Formula, Case, Functional, Lowest optical phonon at the zone centre (negative if imaginary) [cm⁻¹]
cuprite red copper oxide, "biaxial ε∥ = +1.5%, (001) plane", rigid-ion Morse (force field), -50.27